DFT results

| Formula | Space group | Functional | Result |
|---|---|---|---|
| CuCr2SnO6 | R3 | HSE06 | magnetic moment 0.50 μB per atom |
| 2H-NbTe2 | - | PBEsol+DMFT | largest lasting moment of a d shell in the paramagnet 0.330 μB; largest instantaneous moment of a d shell 1.763 μB; mass enhancement of the quasiparticles 1.220 |